- silicon dangling bond with three oxygen back bonds near the interface between SiO2 and Si(001) (model 3), 3.6 Å into the amorphous SiO2 from interface 2, total charge 0, reaction: Si• + H2O → Si-OH + H: r2SCAN (remark: one path at one site in one model; the released atom ends up bonded, not free; not checked against measurements) IS energy referenced to the separated reactants, neutral dangling bond and gas-phase H2O -0.36 eV, apparent activation energy relative to the separated neutral dangling bond and gas-phase H2O 0.57 eV